Relaxed structures from a DFT study of an adatom of Mg on free-standing monolayer 2H-MoTe2

They can include metastable forms and reference structures, such as a clean host or a free molecule. Learned potentials proposed many of the starting structures, and made any amorphous part.

A slab (MgMo36Te72), relaxed in HSE06:
109
Lattice="21.0747 0 0 -10.5374 18.2512 0 0 0 20" pbc="T T F"
Te 0.001 2.015 6.829
Te 3.513 2.028 6.806
Te 7.025 2.028 6.799
Te 10.538 2.028 6.796
Te 14.051 2.028 6.799
Te 17.563 2.028 6.806
Te -1.756 5.064 6.806
Te 1.757 5.064 6.806
Te 5.269 5.07 6.799
Te 8.781 5.07 6.796
Te 12.294 5.07 6.795
Te 15.807 5.07 6.799
Te -3.512 8.111 6.798
Te 0 8.108 6.801
Te 3.512 8.111 6.798
Te 7.025 8.113 6.797
Te 10.538 8.112 6.795
Te 14.051 8.113 6.797
Te -5.269 11.155 6.798
Te -1.756 11.154 6.799
Te 1.757 11.154 6.799
Te 5.27 11.155 6.798
Te 8.782 11.155 6.799
Te 12.294 11.155 6.799
Te -7.03 14.199 6.806
Te -3.516 14.198 6.801
Te 0 14.197 6.798
Te 3.517 14.198 6.801
Te 7.031 14.199 6.806
Te 10.538 14.196 6.806
Te -8.793 17.245 6.829
Te -5.274 17.241 6.806
Te -1.757 17.238 6.798
Te 1.758 17.238 6.798
Te 5.275 17.241 6.806
Te 8.794 17.245 6.828
Mo 0 0 8.637
Mo 3.517 0.01 8.598
Mo 7.028 0.001 8.587
Mo 10.538 0 8.584
Mo 14.048 0.001 8.587
Mo 17.558 0.009 8.598
Mo 1.767 3.042 8.598
Mo 5.273 3.044 8.589
Mo 8.782 3.043 8.584
Mo 12.293 3.043 8.584
Mo 15.803 3.044 8.588
Mo 19.309 3.042 8.598
Mo -3.513 6.086 8.587
Mo 0 6.081 8.592
Mo 3.514 6.086 8.587
Mo 7.026 6.085 8.584
Mo 10.538 6.084 8.582
Mo 14.049 6.085 8.584
Mo -5.268 9.126 8.584
Mo -1.756 9.126 8.586
Mo 1.757 9.126 8.586
Mo 5.269 9.126 8.584
Mo 8.782 9.125 8.584
Mo 12.294 9.125 8.584
Mo -7.023 12.166 8.587
Mo -3.513 12.168 8.586
Mo 0 12.168 8.585
Mo 3.514 12.168 8.586
Mo 7.025 12.166 8.587
Mo 10.537 12.164 8.589
Mo -5.271 15.211 8.591
Mo -1.756 15.211 8.586
Mo 1.757 15.211 8.586
Mo 5.271 15.211 8.591
Mo 8.787 15.202 8.598
Mo 12.289 15.201 8.598
Te 0.001 2.049 10.4
Te 3.526 2.036 10.389
Te 7.03 2.03 10.374
Te 10.538 2.029 10.371
Te 14.046 2.03 10.373
Te 17.549 2.036 10.388
Te -1.76 5.076 10.379
Te 1.761 5.076 10.379
Te 5.273 5.074 10.374
Te 8.783 5.071 10.37
Te 12.293 5.071 10.37
Te 15.803 5.074 10.373
Te -3.513 8.114 10.373
Te 0 8.114 10.374
Te 3.514 8.114 10.373
Te 7.026 8.112 10.371
Te 10.538 8.111 10.37
Te 14.05 8.112 10.371
Te 8.781 11.149 10.374
Te 12.295 11.149 10.373
Te -5.267 11.152 10.373
Te -1.756 11.154 10.372
Te 1.757 11.154 10.372
Te 5.268 11.152 10.373
Te -7.021 14.19 10.379
Te -3.511 14.195 10.374
Te 0.001 14.196 10.372
Te 3.512 14.195 10.374
Te 7.023 14.19 10.379
Te 10.538 14.181 10.388
Te -8.763 17.228 10.399
Te -5.261 17.239 10.379
Te -1.753 17.238 10.373
Te 1.755 17.238 10.373
Te 5.262 17.239 10.379
Te 8.764 17.228 10.4
Mg 0 0 13.205

A slab (MgMo36Te72), relaxed in HSE06:
109
Lattice="21.0747 0 0 -10.5374 18.2512 0 0 0 20" pbc="T T F"
Te 0 2.014 6.826
Te 3.512 2.028 6.803
Te 7.024 2.028 6.796
Te 10.538 2.027 6.793
Te 14.051 2.028 6.796
Te 17.563 2.028 6.803
Te -1.756 5.063 6.803
Te 1.756 5.063 6.803
Te 5.268 5.069 6.796
Te 8.781 5.07 6.792
Te 12.294 5.07 6.792
Te 15.807 5.069 6.796
Te -3.512 8.111 6.795
Te 0 8.107 6.798
Te 3.512 8.111 6.795
Te 7.025 8.112 6.793
Te 10.538 8.112 6.792
Te 14.051 8.112 6.793
Te -5.269 11.154 6.795
Te -1.756 11.153 6.796
Te 1.757 11.153 6.795
Te 5.269 11.154 6.795
Te 8.781 11.154 6.796
Te 12.294 11.154 6.796
Te -7.03 14.199 6.802
Te -3.516 14.197 6.798
Te 0 14.196 6.795
Te 3.516 14.197 6.798
Te 7.03 14.199 6.803
Te 10.538 14.196 6.803
Te -8.793 17.244 6.826
Te -5.274 17.24 6.803
Te -1.757 17.237 6.795
Te 1.757 17.237 6.795
Te 5.274 17.24 6.803
Te 8.793 17.244 6.825
Mo 0 0 8.634
Mo 3.517 0.009 8.595
Mo 7.027 0 8.584
Mo 10.538 0 8.581
Mo 14.048 0 8.584
Mo 17.558 0.009 8.595
Mo 1.767 3.041 8.595
Mo 5.272 3.044 8.585
Mo 8.782 3.043 8.58
Mo 12.293 3.043 8.58
Mo 15.803 3.044 8.585
Mo 19.309 3.042 8.595
Mo -3.513 6.085 8.584
Mo 0 6.081 8.588
Mo 3.514 6.085 8.584
Mo 7.026 6.084 8.58
Mo 10.538 6.084 8.579
Mo 14.049 6.084 8.58
Mo -5.268 9.126 8.581
Mo -1.757 9.125 8.583
Mo 1.757 9.125 8.583
Mo 5.269 9.126 8.581
Mo 8.781 9.124 8.58
Mo 12.294 9.124 8.58
Mo -7.024 12.166 8.584
Mo -3.513 12.167 8.583
Mo 0 12.168 8.582
Mo 3.513 12.167 8.583
Mo 7.024 12.165 8.584
Mo 10.537 12.164 8.585
Mo -5.271 15.211 8.588
Mo -1.756 15.21 8.583
Mo 1.756 15.21 8.583
Mo 5.271 15.211 8.588
Mo 8.787 15.201 8.595
Mo 12.289 15.201 8.595
Te 0 2.048 10.396
Te 3.526 2.036 10.386
Te 7.03 2.03 10.37
Te 10.538 2.029 10.367
Te 14.045 2.03 10.37
Te 17.549 2.035 10.386
Te -1.76 5.075 10.376
Te 1.76 5.075 10.376
Te 5.273 5.073 10.37
Te 8.782 5.071 10.367
Te 12.292 5.071 10.367
Te 15.802 5.073 10.37
Te -3.513 8.114 10.37
Te 0 8.113 10.371
Te 3.514 8.113 10.37
Te 7.026 8.111 10.368
Te 10.537 8.11 10.367
Te 14.049 8.111 10.368
Te 8.78 11.149 10.37
Te 12.294 11.149 10.37
Te -5.267 11.152 10.37
Te -1.756 11.154 10.369
Te 1.756 11.154 10.369
Te 5.268 11.152 10.37
Te -7.022 14.189 10.376
Te -3.511 14.195 10.371
Te 0 14.195 10.369
Te 3.511 14.195 10.371
Te 7.022 14.189 10.376
Te 10.537 14.18 10.385
Te -8.764 17.227 10.396
Te -5.262 17.238 10.376
Te -1.754 17.237 10.37
Te 1.754 17.237 10.37
Te 5.262 17.238 10.376
Te 8.764 17.227 10.397
Mg 0 -0.001 13.208

A slab (MgMo36Te72, charge -1, net moment 1 μB), relaxed in HSE06:
109
Lattice="21.0747 0 0 -10.5374 18.2512 0 0 0 20" pbc="T T F"
Te 0 2.017 6.815
Te 3.513 2.028 6.794
Te 7.025 2.028 6.787
Te 10.537 2.028 6.783
Te 14.05 2.028 6.786
Te 17.562 2.029 6.794
Te -1.757 5.064 6.793
Te 1.757 5.064 6.794
Te 5.268 5.07 6.786
Te 8.781 5.07 6.782
Te 12.294 5.07 6.782
Te 15.806 5.07 6.787
Te -3.512 8.112 6.785
Te 0 8.108 6.789
Te 3.512 8.111 6.785
Te 7.025 8.112 6.783
Te 10.537 8.112 6.782
Te 14.05 8.112 6.784
Te -5.269 11.154 6.785
Te -1.757 11.153 6.786
Te 1.757 11.153 6.785
Te 5.268 11.155 6.785
Te 8.781 11.154 6.787
Te 12.294 11.154 6.786
Te -7.03 14.198 6.794
Te -3.515 14.197 6.789
Te 0 14.196 6.785
Te 3.515 14.197 6.788
Te 7.03 14.198 6.793
Te 10.537 14.196 6.794
Te -8.79 17.243 6.816
Te -5.273 17.241 6.793
Te -1.757 17.237 6.785
Te 1.757 17.237 6.785
Te 5.274 17.241 6.794
Te 8.791 17.243 6.815
Mo 0 0 8.616
Mo 3.519 0.009 8.583
Mo 7.028 0 8.572
Mo 10.537 0 8.568
Mo 14.046 0.001 8.572
Mo 17.558 0.01 8.583
Mo 1.767 3.042 8.583
Mo 5.272 3.045 8.573
Mo 8.783 3.043 8.568
Mo 12.293 3.043 8.568
Mo 15.802 3.043 8.573
Mo 19.308 3.043 8.583
Mo -3.513 6.087 8.572
Mo -0.001 6.082 8.576
Mo 3.515 6.087 8.572
Mo 7.026 6.084 8.568
Mo 10.537 6.084 8.566
Mo 14.048 6.085 8.568
Mo -5.268 9.126 8.569
Mo -1.757 9.126 8.57
Mo 1.757 9.126 8.57
Mo 5.269 9.126 8.568
Mo 8.781 9.124 8.568
Mo 12.293 9.125 8.568
Mo -7.023 12.164 8.572
Mo -3.513 12.167 8.57
Mo 0 12.168 8.569
Mo 3.513 12.167 8.57
Mo 7.023 12.165 8.572
Mo 10.538 12.164 8.573
Mo -5.27 15.212 8.576
Mo -1.756 15.21 8.57
Mo 1.756 15.21 8.57
Mo 5.271 15.21 8.575
Mo 8.785 15.2 8.582
Mo 12.288 15.2 8.583
Te 0 2.047 10.377
Te 3.526 2.035 10.371
Te 7.03 2.03 10.355
Te 10.537 2.029 10.352
Te 14.044 2.029 10.355
Te 17.55 2.036 10.37
Te -1.761 5.076 10.361
Te 1.761 5.077 10.36
Te 5.273 5.074 10.355
Te 8.783 5.071 10.352
Te 12.292 5.071 10.352
Te 15.802 5.074 10.354
Te -3.513 8.114 10.355
Te 0 8.114 10.355
Te 3.514 8.114 10.355
Te 7.026 8.112 10.352
Te 10.537 8.11 10.352
Te 14.049 8.111 10.352
Te 8.78 11.148 10.354
Te 12.295 11.149 10.355
Te -5.267 11.151 10.355
Te -1.756 11.154 10.354
Te 1.756 11.154 10.354
Te 5.267 11.152 10.355
Te -7.021 14.188 10.36
Te -3.51 14.195 10.355
Te 0 14.195 10.354
Te 3.511 14.194 10.355
Te 7.022 14.188 10.361
Te 10.537 14.181 10.37
Te -8.764 17.228 10.377
Te -5.261 17.238 10.362
Te -1.753 17.237 10.355
Te 1.754 17.237 10.355
Te 5.261 17.238 10.36
Te 8.765 17.227 10.377
Mg 0.003 0.001 13.218

A slab (MgMo36Te72, charge -1, net moment 1 μB), relaxed in HSE06:
109
Lattice="21.0747 0 0 -10.5374 18.2512 0 0 0 20" pbc="T T F"
Te 3.503 2.037 6.908
Te 7.023 2.023 6.899
Te 10.544 2.023 6.9
Te 14.065 2.016 6.92
Te 17.58 2.002 6.933
Te 0.008 2.093 6.856
Te -1.759 5.071 6.916
Te 1.758 5.091 6.895
Te 5.268 5.072 6.892
Te 8.784 5.066 6.896
Te 12.299 5.063 6.899
Te 15.81 5.056 6.907
Te -3.513 8.107 6.899
Te -0.006 8.117 6.893
Te 3.503 8.114 6.892
Te 7.02 8.107 6.891
Te 10.537 8.112 6.898
Te 14.052 8.105 6.9
Te -5.266 11.147 6.901
Te 5.248 11.137 6.895
Te -1.758 11.151 6.899
Te 1.745 11.151 6.893
Te 8.765 11.154 6.907
Te 12.295 11.154 6.9
Te -7.001 14.18 6.877
Te -3.507 14.192 6.901
Te 0 14.193 6.899
Te 3.506 14.192 6.915
Te 6.968 14.152 6.854
Te 10.533 14.197 6.932
Te -8.785 17.237 6.93
Te -5.27 17.232 6.901
Te -1.751 17.234 6.9
Te 1.767 17.236 6.906
Te 5.297 17.23 6.934
Te 8.819 17.213 7.002
Mo 3.531 0.01 8.688
Mo 17.55 0.004 8.744
Mo 0.059 0.171 8.701
Mo -1.728 3.044 8.7
Mo 8.783 3.037 8.682
Mo 12.294 3.039 8.69
Mo 15.816 3.041 8.702
Mo 1.743 3.08 8.689
Mo 5.27 3.052 8.682
Mo 0.005 6.103 8.687
Mo 3.515 6.094 8.681
Mo 7.023 6.082 8.679
Mo 10.541 6.08 8.681
Mo 14.052 6.077 8.688
Mo 17.554 6.089 8.693
Mo -5.265 9.118 8.686
Mo -1.758 9.124 8.686
Mo 1.746 9.129 8.683
Mo 5.259 9.113 8.68
Mo 8.77 9.117 8.681
Mo 12.299 9.122 8.683
Mo 3.495 12.148 8.687
Mo 10.536 12.142 8.687
Mo -7.014 12.168 8.687
Mo -3.508 12.162 8.686
Mo -0.002 12.164 8.686
Mo 6.982 12.156 8.689
Mo 8.656 15.069 8.701
Mo -8.708 15.167 8.695
Mo -5.265 15.195 8.687
Mo -1.751 15.205 8.686
Mo 1.744 15.21 8.693
Mo 5.277 15.178 8.7
Mo -3.508 18.245 8.684
Mo 0.005 18.248 8.688
Mo 3.515 18.239 8.702
Te 8.848 17.195 10.432
Te 3.51 2.041 10.465
Te 7.023 2.026 10.466
Te 10.536 2.026 10.472
Te 14.048 2.026 10.483
Te 17.581 2.041 10.506
Te 0.023 2.103 10.545
Te -1.753 5.085 10.472
Te 1.764 5.097 10.476
Te 5.27 5.074 10.468
Te 8.781 5.068 10.464
Te 12.292 5.068 10.473
Te 15.805 5.072 10.483
Te -3.513 8.114 10.478
Te -0.003 8.12 10.476
Te 3.505 8.113 10.47
Te 7.02 8.105 10.468
Te 10.535 8.111 10.464
Te 14.049 8.108 10.471
Te -5.265 11.147 10.471
Te 1.745 11.147 10.477
Te 5.246 11.128 10.475
Te 8.766 11.146 10.464
Te 12.296 11.149 10.471
Te -1.758 11.151 10.473
Te 6.967 14.133 10.546
Te -6.995 14.175 10.502
Te -3.507 14.191 10.472
Te -0.005 14.19 10.478
Te 3.497 14.18 10.472
Te 10.542 14.184 10.458
Te -8.769 17.236 10.46
Te -5.265 17.233 10.471
Te -1.755 17.235 10.471
Te 1.751 17.233 10.483
Te 5.264 17.209 10.505
Mg 7.148 18.17 13.146

A slab (MgMo36Te72, charge -2), relaxed in HSE06:
109
Lattice="21.0747 0 0 -10.5374 18.2512 0 0 0 20" pbc="T T F"
Te 6.915 14.136 6.807
Te 7.033 2.036 6.921
Te 10.551 2.031 6.936
Te 17.581 1.987 6.947
Te 0.013 2.065 6.898
Te 3.513 2.055 6.944
Te 1.753 5.09 6.92
Te 5.272 5.087 6.93
Te 8.787 5.083 6.931
Te 12.299 5.074 6.927
Te 15.808 5.055 6.942
Te -3.521 8.103 6.927
Te -0.015 8.11 6.928
Te 3.493 8.114 6.924
Te 7.019 8.128 6.918
Te 10.531 8.143 6.942
Te 14.044 8.117 6.931
Te -1.765 11.143 6.927
Te 1.73 11.141 6.915
Te 5.235 11.14 6.941
Te -5.28 11.158 6.946
Te 8.757 11.198 6.943
Te 12.278 11.186 6.917
Te -6.991 14.195 6.891
Te -3.498 14.187 6.918
Te -0.006 14.185 6.93
Te 3.485 14.18 6.944
Te -5.248 17.231 6.943
Te -1.741 17.236 6.931
Te 1.772 17.233 6.928
Te -8.732 17.27 6.91
Te 14.073 2.012 6.952
Te -1.759 5.052 6.956
Te 10.519 14.297 7.04
Te 5.304 17.207 6.973
Te 8.852 17.181 7.064
Mo 3.538 0.017 8.715
Mo 7.051 0.014 8.711
Mo 0.156 0.123 8.726
Mo -1.735 3.011 8.73
Mo 8.784 3.048 8.711
Mo 15.828 3.032 8.732
Mo 1.731 3.09 8.718
Mo 5.291 3.062 8.711
Mo 12.304 3.052 8.719
Mo 0.008 6.095 8.718
Mo 3.501 6.095 8.712
Mo 7.029 6.108 8.711
Mo 10.546 6.095 8.713
Mo 14.044 6.085 8.718
Mo 17.552 6.088 8.723
Mo -1.772 9.118 8.716
Mo 1.736 9.129 8.714
Mo 5.25 9.103 8.713
Mo 8.751 9.148 8.713
Mo 15.805 9.114 8.716
Mo 12.303 9.157 8.714
Mo 3.459 12.14 8.717
Mo -3.502 12.17 8.714
Mo -0.01 12.15 8.715
Mo 6.958 12.213 8.719
Mo 10.547 12.168 8.717
Mo 14.031 12.196 8.714
Mo 8.482 15.029 8.731
Mo 5.276 15.123 8.727
Mo -5.245 15.168 8.713
Mo -1.756 15.2 8.713
Mo 1.731 15.211 8.72
Mo -8.614 15.286 8.72
Mo 0.018 18.247 8.715
Mo 3.511 18.229 8.728
Mo 17.569 0.011 8.764
Te 10.531 14.285 10.406
Te 8.878 17.167 10.412
Te 7.032 2.036 10.5
Te 10.544 2.031 10.494
Te 14.057 2.018 10.505
Te 17.582 2.019 10.547
Te 3.52 2.056 10.484
Te -1.754 5.064 10.493
Te 1.759 5.093 10.512
Te 5.273 5.087 10.492
Te 8.785 5.083 10.492
Te 12.293 5.078 10.506
Te 15.802 5.068 10.508
Te -3.521 8.11 10.511
Te -0.013 8.113 10.504
Te 3.495 8.113 10.502
Te 7.019 8.126 10.506
Te 10.53 8.142 10.484
Te 14.042 8.121 10.501
Te -1.766 11.145 10.503
Te 1.728 11.139 10.515
Te 5.233 11.134 10.491
Te -5.28 11.159 10.483
Te 8.759 11.192 10.49
Te 12.28 11.184 10.513
Te -6.985 14.193 10.54
Te -3.498 14.187 10.508
Te -0.011 14.183 10.502
Te 3.476 14.171 10.499
Te -5.244 17.231 10.482
Te -1.746 17.236 10.495
Te 1.757 17.23 10.515
Te 5.275 17.191 10.514
Te -8.717 17.27 10.531
Te 0.029 2.072 10.558
Te 6.911 14.122 10.652
Mg 7.241 17.981 13.193

A slab (MgMo36Te72, charge -2, net moment 2 μB), relaxed in HSE06:
109
Lattice="21.0747 0 0 -10.5374 18.2512 0 0 0 20" pbc="T T F"
Te -0.004 2.082 6.931
Te 14.055 2.082 6.931
Te 7.024 14.111 6.873
Te -7 14.172 6.941
Te -0.025 14.172 6.943
Te 3.499 2.029 6.976
Te 7.025 2.016 6.973
Te 10.552 2.028 6.978
Te 17.562 1.986 7.003
Te -1.762 5.063 6.983
Te 1.755 5.083 6.967
Te 5.266 5.064 6.965
Te 8.784 5.064 6.966
Te 12.295 5.082 6.967
Te 15.812 5.063 6.984
Te -3.512 8.105 6.967
Te -0.007 8.108 6.965
Te 3.505 8.111 6.966
Te 7.025 8.098 6.961
Te 10.545 8.11 6.966
Te 14.057 8.108 6.965
Te -5.264 11.141 6.969
Te -1.76 11.141 6.97
Te 1.745 11.146 6.967
Te 5.265 11.131 6.971
Te 8.785 11.131 6.97
Te 12.305 11.146 6.965
Te -3.512 14.185 6.972
Te 3.505 14.183 7.001
Te 10.544 14.184 7.001
Te -8.793 17.229 6.998
Te -5.274 17.226 6.969
Te -1.751 17.226 6.97
Te 1.769 17.228 7.001
Te 5.243 17.194 7.063
Te 8.807 17.194 7.061
Mo 7.025 6.075 8.75
Mo 3.525 0.002 8.755
Mo 10.524 0.001 8.757
Mo 0.045 0.151 8.768
Mo 14.006 0.153 8.77
Mo -1.744 3.041 8.769
Mo 5.265 3.042 8.751
Mo 8.785 3.042 8.752
Mo 15.794 3.04 8.769
Mo 1.739 3.07 8.758
Mo 12.312 3.07 8.759
Mo -3.512 6.092 8.763
Mo 0.001 6.092 8.757
Mo 3.513 6.087 8.751
Mo 10.537 6.087 8.752
Mo 14.049 6.092 8.758
Mo -5.264 9.115 8.756
Mo -1.761 9.115 8.756
Mo 1.742 9.119 8.753
Mo 5.27 9.102 8.751
Mo 8.78 9.102 8.75
Mo 12.309 9.12 8.752
Mo 3.501 12.124 8.755
Mo 7.025 12.146 8.756
Mo 10.549 12.124 8.754
Mo -7.01 12.163 8.754
Mo -3.512 12.153 8.755
Mo -0.015 12.162 8.756
Mo 5.386 15.045 8.767
Mo 8.662 15.046 8.766
Mo -8.702 15.157 8.76
Mo -5.271 15.189 8.754
Mo -1.753 15.19 8.755
Mo 1.678 15.156 8.762
Mo -3.512 18.232 8.752
Mo 7.025 18.244 8.808
Te 3.505 2.031 10.533
Te 7.025 2.018 10.53
Te 10.545 2.031 10.534
Te -1.757 5.076 10.544
Te 1.761 5.087 10.544
Te 5.268 5.065 10.536
Te 8.782 5.065 10.536
Te 12.289 5.087 10.545
Te 15.807 5.076 10.544
Te -0.004 8.111 10.546
Te 3.507 8.11 10.537
Te 7.025 8.096 10.539
Te 10.543 8.111 10.536
Te 14.054 8.111 10.545
Te -5.265 11.142 10.541
Te -1.761 11.141 10.542
Te 1.745 11.143 10.543
Te 5.264 11.124 10.537
Te 8.786 11.125 10.536
Te 12.305 11.144 10.541
Te -3.513 14.185 10.537
Te 3.497 14.17 10.522
Te 10.552 14.171 10.519
Te -8.777 17.227 10.525
Te -5.27 17.227 10.538
Te -1.756 17.226 10.54
Te 1.753 17.226 10.526
Te 5.215 17.174 10.505
Te 8.835 17.174 10.505
Te 17.563 2.024 10.571
Te 0.011 2.092 10.606
Te 14.039 2.092 10.609
Te -3.512 8.111 10.55
Te -6.994 14.169 10.571
Te -0.031 14.169 10.572
Te 7.025 14.093 10.661
Mg 7.023 18.084 13.127

A slab (MgMo36Te72, charge -1, net moment 1 μB), relaxed in HSE06:
109
Lattice="21.0747 0 0 -10.5374 18.2512 0 0 0 20" pbc="T T F"
Te 0.006 2.095 6.838
Te 6.971 14.154 6.839
Te 3.501 2.037 6.89
Te 7.02 2.025 6.881
Te 10.542 2.024 6.883
Te 14.063 2.019 6.898
Te 17.579 2.005 6.915
Te -1.76 5.074 6.895
Te 1.757 5.093 6.878
Te 5.266 5.073 6.877
Te 8.781 5.067 6.878
Te 12.297 5.064 6.882
Te 15.809 5.058 6.888
Te -3.514 8.109 6.88
Te -0.007 8.119 6.876
Te 3.503 8.115 6.874
Te 7.019 8.109 6.875
Te 10.536 8.113 6.882
Te 14.051 8.106 6.881
Te -5.267 11.148 6.883
Te 5.247 11.139 6.879
Te -1.759 11.153 6.878
Te 1.745 11.153 6.875
Te 8.764 11.154 6.889
Te 12.293 11.154 6.883
Te -7.003 14.18 6.86
Te -3.509 14.193 6.882
Te 0.001 14.196 6.882
Te 3.506 14.193 6.895
Te 10.533 14.195 6.911
Te -8.788 17.236 6.913
Te -5.272 17.233 6.883
Te -1.754 17.236 6.88
Te 1.766 17.238 6.887
Te 5.295 17.232 6.916
Te 8.818 17.215 6.979
Mo 3.529 0.009 8.671
Mo 17.553 0.004 8.723
Mo 0.055 0.172 8.683
Mo -1.73 3.049 8.682
Mo 8.781 3.039 8.664
Mo 12.295 3.04 8.671
Mo 15.812 3.041 8.683
Mo 1.742 3.081 8.672
Mo 5.267 3.051 8.665
Mo 0.003 6.104 8.669
Mo 3.513 6.097 8.664
Mo 7.023 6.083 8.662
Mo 10.538 6.08 8.664
Mo 14.05 6.079 8.669
Mo 17.554 6.091 8.674
Mo -5.267 9.119 8.667
Mo -1.76 9.128 8.667
Mo 1.747 9.13 8.665
Mo 5.257 9.114 8.664
Mo 8.769 9.118 8.665
Mo 12.298 9.122 8.666
Mo 10.533 12.143 8.67
Mo -7.014 12.169 8.668
Mo -3.509 12.163 8.667
Mo -0.004 12.165 8.667
Mo 3.493 12.152 8.669
Mo 6.984 12.157 8.671
Mo 8.663 15.074 8.683
Mo -8.712 15.164 8.677
Mo -5.266 15.196 8.669
Mo -1.753 15.208 8.667
Mo 1.748 15.212 8.674
Mo 5.275 15.179 8.681
Mo -3.509 18.246 8.666
Mo 0.002 18.247 8.669
Mo 3.513 18.245 8.682
Te 3.507 2.041 10.448
Te 7.021 2.027 10.448
Te 8.779 5.068 10.448
Te 10.534 8.112 10.447
Te 8.765 11.146 10.448
Te 10.541 14.183 10.443
Te -8.773 17.235 10.441
Te 8.846 17.198 10.415
Te 10.535 2.026 10.453
Te 14.047 2.028 10.466
Te 17.579 2.042 10.485
Te 0.02 2.105 10.526
Te -1.755 5.088 10.455
Te 1.762 5.098 10.458
Te 5.268 5.074 10.45
Te 12.291 5.069 10.454
Te 15.804 5.073 10.463
Te -3.514 8.116 10.458
Te -0.005 8.122 10.457
Te 3.504 8.115 10.454
Te 7.018 8.106 10.451
Te 14.049 8.109 10.454
Te -5.265 11.147 10.452
Te 1.743 11.149 10.458
Te 5.245 11.132 10.457
Te -1.759 11.153 10.455
Te 12.295 11.15 10.452
Te 6.969 14.137 10.525
Te -6.996 14.176 10.483
Te -3.508 14.192 10.453
Te -0.005 14.192 10.457
Te 3.497 14.182 10.455
Te -5.267 17.234 10.453
Te -1.757 17.236 10.454
Te 1.751 17.235 10.464
Te 5.263 17.212 10.484
Mg 7.165 18.168 13.162

A slab (MgMo36Te72, charge +2), relaxed in rev-vdW-DF2:
109
Lattice="21.2289 0 0 -10.6145 18.3848 0 0 0 20" pbc="T T F"
Te 7.081 2.048 7.311
Te 10.616 2.047 7.297
Te 14.15 2.048 7.311
Te 3.553 2.05 7.326
Te 17.678 2.05 7.327
Te -1.779 5.101 7.324
Te 1.78 5.102 7.324
Te 5.315 5.107 7.311
Te 8.849 5.108 7.295
Te 12.381 5.108 7.295
Te 15.915 5.107 7.311
Te -3.542 8.168 7.301
Te 0.001 8.157 7.313
Te 3.543 8.169 7.301
Te 7.081 8.168 7.297
Te 10.615 8.167 7.295
Te 14.149 8.168 7.297
Te -5.31 11.232 7.3
Te -1.771 11.233 7.301
Te 1.773 11.233 7.302
Te 5.312 11.232 7.301
Te 8.849 11.229 7.311
Te 12.381 11.228 7.311
Te -7.084 14.292 7.323
Te -3.548 14.305 7.313
Te 0.001 14.302 7.301
Te 3.551 14.305 7.314
Te 7.087 14.293 7.324
Te 10.615 14.283 7.326
Te -5.305 17.374 7.323
Te -1.767 17.367 7.301
Te 1.77 17.367 7.301
Te 5.307 17.374 7.324
Te 0.001 2.054 7.374
Te -8.834 17.357 7.375
Te 8.837 17.358 7.375
Mo 7.09 0.005 9.126
Mo 10.616 0.006 9.112
Mo 14.141 0.005 9.126
Mo 5.32 3.071 9.136
Mo 8.853 3.07 9.114
Mo 12.378 3.07 9.114
Mo 15.911 3.071 9.136
Mo 0.001 6.11 9.134
Mo 3.55 6.136 9.126
Mo 7.086 6.13 9.114
Mo 10.615 6.128 9.109
Mo 14.144 6.13 9.114
Mo 17.681 6.136 9.126
Mo -1.774 9.188 9.115
Mo 1.776 9.188 9.115
Mo 5.313 9.189 9.113
Mo 8.849 9.183 9.114
Mo 12.382 9.183 9.114
Mo 15.917 9.189 9.112
Mo 7.076 12.243 9.126
Mo 10.615 12.243 9.136
Mo 14.155 12.243 9.126
Mo -3.544 12.252 9.115
Mo 0.001 12.256 9.111
Mo 3.545 12.252 9.115
Mo -5.321 15.329 9.133
Mo -1.768 15.327 9.115
Mo 1.77 15.327 9.115
Mo 5.323 15.329 9.134
Mo 0.001 0 9.17
Mo 3.576 0.031 9.161
Mo 17.656 0.031 9.162
Mo 1.815 3.079 9.161
Mo 19.416 3.079 9.162
Mo 8.856 15.274 9.162
Mo 12.376 15.273 9.161
Te 7.105 2.05 10.937
Te 10.615 2.046 10.928
Te 14.126 2.05 10.937
Te 0.001 2.111 10.914
Te 5.328 5.126 10.937
Te 8.854 5.111 10.927
Te 12.377 5.111 10.927
Te 15.902 5.126 10.937
Te -3.545 8.183 10.932
Te 0.001 8.177 10.928
Te 3.547 8.184 10.933
Te 7.081 8.169 10.928
Te 10.615 8.162 10.927
Te 14.15 8.169 10.927
Te -5.299 11.221 10.932
Te -1.767 11.235 10.924
Te 1.769 11.235 10.924
Te 5.301 11.221 10.933
Te 8.839 11.208 10.937
Te 12.392 11.207 10.937
Te -3.531 14.295 10.927
Te 0.001 14.297 10.924
Te 3.533 14.296 10.928
Te -8.784 17.328 10.912
Te 8.788 17.329 10.913
Te -1.753 17.363 10.932
Te 1.755 17.363 10.933
Te 3.587 2.069 10.969
Te 17.645 2.07 10.97
Te -1.791 5.149 10.953
Te 1.793 5.149 10.953
Te 10.616 14.245 10.97
Te -7.05 14.258 10.953
Te 7.052 14.258 10.954
Te -5.258 17.361 10.953
Te 5.26 17.362 10.954
Mg 0.002 -0.001 12.705
